NaMgSb (space group P4/nmm, #129), temperature: 900, bands: hse06, doping: 19 / Boltzmann transport at a constant relaxation time (r²SCAN's bands fitted to HSE06's, with spin-orbit coupling) / S (n$_{e}$ = 10¹⁹ cm⁻³, T = 900 K, constant τ): -451 μV K⁻¹ / electron inertial (conductivity) effective mass at 900 K for n = 10¹⁹ cm⁻³: 0.47 m_0 / Fermi surface complexity factor at an electron concentration of 10¹⁹ cm⁻³ and 900 K: 3.7 / power factor S²σ at optimal electron doping at 900 K for a relaxation time of 10 fs: 58.9 μW/(cm K²) / maximum n-type power factor along the best axis at 900 K (τ = 10 fs): 72.3 μW/(cm K²) / best-to-worst-axis S²σ ratio at 900 K, at the electron concentration that maximises the best-axis S²σ: 2.2
ordered Mg$_{3}$As$_{1.5}$P$_{0.5}$ (space group P$\bar{3}$m1, #164), temperature: 900, bands: hse06, doping: 19 / Boltzmann transport at a constant relaxation time (r²SCAN's bands fitted to HSE06's, with spin-orbit coupling) / S (n$_{e}$ = 10¹⁹ cm⁻³, T = 900 K, constant τ): -473 μV K⁻¹ / electron inertial (conductivity) effective mass at 900 K for n = 10¹⁹ cm⁻³: 0.33 m_0 / Fermi surface complexity factor at an electron concentration of 10¹⁹ cm⁻³ and 900 K: 8.0 / power factor S²σ at optimal electron doping at 900 K for a relaxation time of 10 fs: 106.4 μW/(cm K²) / maximum n-type power factor along the best axis at 900 K (τ = 10 fs): 126.0 μW/(cm K²) / best-to-worst-axis S²σ ratio at 900 K, at the electron concentration that maximises the best-axis S²σ: 1.8